DFT results

[DFT-r2SCAN] F5InMg (C2/c), neutral F-site vacancy (site 1 of 3), 28-atom supercell (remark: doubtful: differences from other cells or methods may come from unequal k-meshes, smearings or other settings): largest spin moment on one atom = 0.144 μB
[DFT-r2SCAN] CaGe2MnRu (I-4m2): lattice constant a = 4.042 Å, lattice constant c = 10.96 Å
[vdW-DF-cx] IrMo, (110) thin film, approx. thickness: 10 Å, orientation: {100} (parent cubic basis), substitution: Co for outermost Ir (remark: doubtful): largest spin moment on one atom = 0.616 μB
[DFT-r2SCAN] Ba3CaFe2O9 (P-3m1), Fe-site In, substitution level 1/4: lattice constant a = 5.735 Å, lattice constant c = 7.250 Å, mean distance from the doped site to its 6 nearest neighbours = 2.133 Å, change in volume per atom = 4.928 %
[DFT-r2SCAN] Al3CoNiW3 (P-62c): volume = 14 Å³ per atom
[DFT-PBEsol] MnRh2Zr (P4/mmm), neutral Zr-site vacancy, 32-atom supercell (remark: not the ground state): density of states within about 0.4 eV of the Fermi level = 0.690 states/eV per atom, spin polarisation near the Fermi level = 17.62 %, net spin moment of the cell = 35.78 μB, largest spin moment on one atom = 3.786 μB
[PBEsol+SOC] CoFe (Pm-3m), (110) facet, 4.0 Å thick layer: surface energy = 2.6 J/m²
[DFT-PBEsol] Ag7Cu2In3 (Pm): density of states within about 0.4 eV of the Fermi level = 0.292 states/eV per atom
[DFT-PBEsol] C3Ge2Si3 (C2): shear modulus (Hill average) = 117.8 GPa, Young's modulus (Hill average) = 283.1 GPa, energy of mixing from Si5C3 and Ge5C3 in the I-42m structure = 29.28 meV/atom, Poisson's ratio (Hill average) = 0.202, Vickers hardness (empirical estimate) = 17.79 GPa, longitudinal speed of sound in a polycrystal = 8.698 km/s
[DFT-PBEsol] AuPdPtTi (I-4m2), (100) facet, 7.9 Å thick layer: theoretical band gap = 0.0 eV
[DFT-r2SCAN] AgZn7Ga4 (P-3m1), neutral Ag-on-Zn antisite (site 2 of 4), 48-atom cell: density of states within about 0.4 eV of the Fermi level = 0.304 states/eV per atom
[DFT-r2SCAN] mercury(II) telluride (P3221), Hg-site Na, substitution level 1/12: substitution energy = -0.7 eV